Compound & Space group & Case & Method & Remark & Result \\
\hline
anatase TiO$_{2}$ & I4$_{1}$/amd, tetragonal & Co on the Ti site, charge +1, spin 1, about Cs symmetry, nucleus: Ti with 6 O at 1.94 to 2.00 Å, 3.01 Å from the atom with the most spin & r2SCAN on HSE06 geometries & hardly checked against measurements for such a metal; a lower, rearranged state exists; in a test radical the isotropic part was over 25% off the all-electron value & ⁴⁷Ti Fermi contact term a$_{iso}$ -1.24 MHz; ⁴⁷Ti anisotropic hyperfine coupling b (A∥ = a + 2b) -0.18 MHz \\
gas-phase ion-pair formation e⁻ + AlCl2(hmds) → AlCl(hmds)⁺ (rearranged) + Cl⁻ + e⁻ & - & hmds: bis(trimethylsilyl)amido & B2GP-PLYP-D3(BJ)//ωB97X-D3(BJ) & not checked against measurements & thermochemical onset at 0 K 7.53 eV \\
the aqueous equilibrium [Ce(C3H3O4)(OH)(H2O)6]²⁺ ⇌ [Ce(C3H2O4)(OH)(H2O)4]⁺ + 2 H2O + H⁺ & - & ligand, in any protonation state: malonate & LC-ωPBE-D3(BJ)/SMD//B3LYP-D4 with no outer waters and a literature proton hydration energy & the same calculation in ωB97M-V/SMD missed its lab check; the method's mean absolute error on like measurements is 4.1 log units & acid dissociation constant (pKa) at 25 °C -2.7 \\
bare Ru(0001) surface & - & band of the C-H stretch of CH bonded to two C and Ru (4 modes per cell) at the reacting site before the step C5H5* + H* → CpH (earlier: CpH dissociates at a bond to H), cell area 1.0 nm² & rev-vdW-DF2 & - & average length of the stretching bonds 1.092 Å \\
Si-Si bond-breaking attack of OH⁻(aq) on the SiH(SiH$_{3}$)$_{2}$-SiH$_{3}$ cluster model of silicon & - & cluster-continuum, 1 added explicit waters, etchant at 1 M, addition–elimination via an adduct & B3LYP-D4/C-PCM & this method missed its lab check; with so few waters the barrier may be far off & rise in G at 25 °C evaluated between the same two points as the ωB97M-V barrier 45.1 kJ mol⁻¹ \\
C on O's site in a stack of amorphous HfO$_{2}$ between Ru(0001) electrodes & - & in amorphous HfO$_{2}$, 9.2 Å from the outermost electrode layer at interface 1, site with 3 Hf nearest neighbours, areal density 10.5×10¹³ cm⁻² & r2SCAN & one site in one model; another charge is nearly as low & defect charge state q at the Fermi level of the electrode 2 e; Bader charge transfer from defect to electrode, in electrons gained by the electrode 0.73; Bader charge of the C atom 0.04 e; shortest bond length of the C atom, to O 1.290 Å \\
amorphous indium zinc oxide with an atomic In:Zn ratio of 1:1 & - & mean spectrum of 56 random O atoms, defect-free model, absolute energies fixed by the experimental peak of ZnO, 1 eV broadening applied & LAK with a full core hole on r2SCAN geometries & not checked against measurements; a learned potential made the glass & O K-edge XAS peak cross-section (1st of 2 peaks) 0.89 Mb; maximum cross-section σ$_{max}$ of O K-edge absorption peak 2 of 2 0.72 Mb \\
the gas-phase reaction Hf(CH3)2Cp2 + Si(OH)3(Si(OH)3) → Hf(Si(OH)3)(CH3)2Cp + Si(OH)3(cyclo[CHCHCHCHCH]) & - & second reactant: a molecular model of an oxygen vacancy, which is an Si-Si bond; surface modeled: silica & transition-state theory with Eckart tunneling on ωB97M-V//ωB97X-D3(BJ) & not checked against measurements; another of the model's groups binds in the highest saddle, which may lie too low; part of the path wasn't followed, so the barrier may be higher; a far lower saddle may exist & log10(k$_{∞}$/k$_{coll}$) at 100 °C -25.9; log10(k$_{∞}$/k$_{coll}$) at 200 °C -22.2; log10(k$_{∞}$/k$_{coll}$) at 300 °C -19.7; log10(k$_{∞}$/k$_{coll}$) at 400 °C -18.0 \\
SiH2Cl2 adsorbed on Co/Si-terminated CoSi(100) precovered with 13.7 Si per nm² & - & 1.17 nm² cell & rev-vdW-DF2 & this method missed its lab check on clean surfaces & adsorption energy E$_{ads}$ (negative = bound) -0.41 eV \\
wet-etch step in which aqueous OH⁻ breaks the Ga-O bond of the Ga$_{2}$O$_{3}$ cluster model GaCl$_{2}$(H$_{2}$O)-OGa(OH)$_{2}$(H$_{2}$O) & - & 3 additional explicit water molecules, 1 M etchant, hydrolysis & LC-ωPBE-D3(BJ)/SMD//B3LYP-D4 & this method missed its lab check; the change with temperature is unreliable; the metal has fewer neighbors than in many solids, so may react far more easily than its film; the metal may hold too few waters; ωB97M-V's barriers on metals are below measured ones; forms with a further bridge, which can be much lower, were left out & log10 k (Eyring, per bond, k in s⁻¹, 80 °C, 1 M etchant) 8.0 \\
TiSi$_{2}$ & Fddd, orthorhombic & free-standing 0.87 nm thick (111) film, cell setting a shortest and c longest, 14 layers thick, Si termination top and bottom with the cut 0.28 Å above the next Si layer, ordered adsorbed H at 4.4 nm⁻² on the top side only & r2SCAN & - & Fermi-level DOS normalized per conductor atom 0.379 states/(eV atom) \\
TiN & Fm-3m & Sb migration by the vacancy mechanism, on Ti's site, paired with a vacancy of Ti & PBEsol on r2SCAN geometries & not checked against measurements & vacancy–solute binding energy, positive for attraction 0.41 eV \\
AlN & - & complex of Ga on the Al site and a vacant Al site, charge -2, spin 1/2, about Cs symmetry, nucleus: N with 3 Al at 1.79 to 1.80 Å, 3.48 Å from the atom with the most spin, mean of 2 alike & r2SCAN on HSE06 geometries & - & ¹⁴N quadrupole coupling constant e²qQ/h -0.42 MHz; N↑ − N↓ in the atom's Voronoi cell 0.045 electrons \\
Mo$_{2}$C & Pbcn, orthorhombic & F trapped at a vacancy of Mo, fluorine with 3 Mo and 1 C in its coordination shell & r2SCAN & - & ħω_min of the three F normal modes (frozen host) 30 meV; intermediate ħω of the three localized F modes in a rigid host lattice 35 meV; vibrational quantum hν of F in a rigid host (stiffest of three modes) 57 meV \\
adsorbate-free Si(111) 2×2 reconstruction with adatoms and rest atoms & - & etch step CH3F(g) → CH3 (on 1 Si) + F (on 1 Si) (CH3F breaking its C-F bond), 1.54 nm² surface cell & HSE06-D3(BJ)//r2SCAN+rVV10 & not checked against measurements & barrier height measured from the adsorbed state 0.67 eV; energy of the transition state relative to the isolated reactants 0.41 eV; reverse barrier 4.32 eV; overall activation barrier (maximum energy increase from any state to a subsequent one) 0.67 eV \\
α-cristobalite SiO$_{2}$(101) with a single-silanol density of 4.9 nm⁻² & - & band of the Si-O stretch of OH bonded to Si (mixed with the bend of OH bonded to Si; motion of the slab's own bonds; the lower in wavenumber of 2 such; one mode per cell) at the reacting site after the step O-H* + Hf(MeCp)2Me(OMe) → O-Hf(MeCp)Me(OMe)* + MeCpH, cell area 1.6 nm² & r2SCAN+rVV10 & such values missed their lab check in r2SCAN+rVV10; the product may have lower forms & harmonic normal-mode frequency 902 1/cm \\
gas-phase conversion of SiH$_{3}$N(CH$_{3}$)$_{2}$ to PH$_{2}$SiH$_{3}$ via protonolysis by PH$_{3}$ with release of HN(CH$_{3}$)$_{2}$ & - & - & transition-state theory with Eckart tunneling on ωB97M-V//ωB97X-D3(BJ) & this method missed its lab check on rates & log10(k$_{∞}$/k$_{coll}$) at 100 °C -23.4; log10(k$_{∞}$/k$_{coll}$) at 200 °C -19.4; log10(k$_{∞}$/k$_{coll}$) at 300 °C -16.8; log10(k$_{∞}$/k$_{coll}$) at 400 °C -14.9 \\
IrAl-on-IrAl(110) atomic layer deposition (thermal, Ir(CH$_{2}$CHCH$_{2}$)$_{3}$ → AlH$_{3}$(N(CH$_{3}$)$_{3}$), Al/Ir-terminated substrate) & - & doses: 10 Pa for 2 s then 100 Pa for 10 s, with 5 s purges & a mean-field microkinetic model on optB88-vdW//rev-vdW-DF2 (worse than guessing on published processes) & this model missed its lab check; the model has no sink for the precursor's carbon, so any that stays limits growth; the cycles deposit an excess of the co-reactant's metal; the co-reactant alone keeps depositing its own metal & net Al loading per cycle at T = 100 °C 7.3 atoms/nm²; net Ir loading per cycle at T = 100 °C 0.00 atoms/nm² \\
Br-covered Si(001)-2×1 & - & neutral Pb atom on Si's site, 2.36 nm² cell & r2SCAN+rVV10 & - & mean Pb-host bond distance (Pb in the 6th atomic layer) 2.58 Å; mean nearest-neighbour Pb–host distance in the ninth atomic layer 2.57 Å \\
cubic SrTiO$_{3}$ & - & Li interstitial defect & DD-RSH-CAM + a hydrogenic model with r2SCAN's band mass & a lower state may be missing; this method missed its lab check & (+/0) CTL above the VBM 4.27 eV; (+/0) CTL below the CBM 0.00 eV \\
interstitial H near the interfaces of HfO$_{2}$ on an interfacial SiO$_{2}$ layer on Si(110) & - & upper (110) Si/SiO$_{2}$ face, interface 1, 6.5 Å into Si, bonded to 2 Si (charge +1) or 1 Si (charge -1) & TASK & one site in one model; shallow levels aren't counted & preferred charge state for a Fermi level at the Si valence-band edge 1 e; q(E$_{F}$ = E$_{C}$), Si -1 e \\
amorphous-phase Ga$_{2}$O$_{3}$ & - & O atom (bonded to 3 Ga; 2.53 Å from the defect) at an O vacancy holding one H (charge -1; as H on metal; the missing O was bonded to 3 Ga; nearest metals Ga at 1.6 Å, Ga at 1.9 Å, Ga at 2.1 Å, Ga at 3.2 Å and Ga at 3.4 Å) & LAK on r2SCAN geometries & such values missed their lab check; a learned potential made the glass; metals trap two of the electrons & C_Q(¹⁷O) 6.36 MHz \\
GaAs & - & complex of As on the Ga site and Mg on the Ga site, charge -1, atom: Mg with 4 As at 2.53 to 2.55 Å, part of the defect & PBEsol ΔSCF on r2SCAN geometries & such values missed their lab check, which had only other elements; one k-point can split like atoms by about 0.3 eV; the frozen core may make Mg's shifts 10 to 20% too large & Mg 2p core-level binding energy shift relative to substitutional Mg on the Ga site in charge state -1 0.12 eV \\
P21/c monoclinic phase of HfO$_{2}$ with Ca dopants on 6.25% of cation sites and Ta co-dopants on 12.5% & - & fully relaxed, single Hf$_{26}$Ta$_{4}$Ca$_{2}$O$_{64}$ SQS & r2SCAN & not checked against measurements & shortest axis of the pseudocubic unit cell 5.117 Å; intermediate pseudocubic lattice constant 5.183 Å; pseudocubic long-axis length 5.289 Å \\
amorphous La2Si2O7 & - & reaction Si-O + HBr → Si-Br + H-O of one molecule with one Si-O bond, at one 1.61 Å bond picked for a low transition state, with the attacked Si bonded to 4 O, and the leaving O to 1 Si and 2 La at angles of 97° and 113° to the bond, in the product & r2SCAN+rVV10 & a learned potential made the glass; other bonds change too; the molecule splits at another bond first; the attacked bond doesn't fully break & internuclear distance r between the attacked silicon and the leaving oxygen 1.70 Å; separation between the Si under attack and the incoming molecule's Br 2.77 Å; separation of the migrating hydrogen from the molecule-derived bromine 2.97 Å; separation between the departing oxygen and the hydrogen being transferred 0.98 Å \\
H interstitial in 4:2:3 (In:Ga:Zn) amorphous In-Ga-Zn oxide & - & simulation cell of 168 atoms, sample ID 2, Fermi level at the conduction band bottom, energies vs. ½H$_{2}$ & DD-PBE0 & a learned potential made the glass; not checked against measurements; includes a lasting rearrangement of the glass & formation energy E$_{f}$ at the most favorable site for OH with two neighboring trapped electrons at charge -1 -0.07 eV \\
tetragonal GeO$_{2}$ & - & Sr on the Ge site & r2SCAN & - & no. of unpaired electrons for defect charge -1 1; no. of unpaired electrons for defect charge -2 0.0 \\
zinc blende BeO doped with 16.7% Mg on the cation sites & - & fully relaxed, single Be$_{40}$Mg$_{8}$O$_{48}$ SQS & LDA & not checked against measurements & cell length a 3.888 Å \\
cubic In$_{2}$O$_{3}$ & - & Na interstitial defect, q = +1, no scattering by free electrons or holes & HSE06 (partly with r2SCAN force constants) + T-matrix and Boltzmann transport & the same calculation in r2SCAN missed its lab check on dopants that give free carriers; the defect's scattering is probably a little low & defect concentration at which κ$_{latt}$(300 K) is 10% below its defect-free value 1.2e+20 cm^-3 \\
β-Si$_{3}$N$_{4}$(0001) surface terminated with 6.0 NH$_{2}$ and 6.0 NH per nm² & - & band of the rock of CH3 bonded to C (mixed with the rock of CH3 bonded to N; one mode per cell) at the reacting site after the step N-Hf(NH2)(NEtMe)2* + NH3 → N-Hf(NH2)2(NEtMe)* + HNEtMe (earlier: Hf(NEtMe)4 binds at N-H and loses NEtMe as HNEtMe, then NH3 replaces the grafted group's NEtMe with NH2, releasing HNEtMe), cell area 1.5 nm² & rev-vdW-DF2 & such values missed their lab check in r2SCAN+rVV10; the product may have lower forms & harmonic normal-mode frequency 1057 1/cm \\
SiO$_{2}$-covered Si(001) (model #3) & - & O atom (bonded to 2 Si at 1.65 to 1.68 Å with an angle of 129°; 4.0 Å from the defect's centre; 0.1 Å into the Si from the interface) at a Si vacancy (charge -2; 3.4 Å into the Si from the interface) in a stack & HSE06 & one small model of the interface & ground-state IAO charge of O -0.89 e \\
θ-TaN & P-6m2, hexagonal & vacancy-assisted diffusion of substitutional C on N sites, path: the lowest for long-range travel within one plane & PBEsol & a doubtful electronic state; not checked against measurements & migration barrier 4.13 eV \\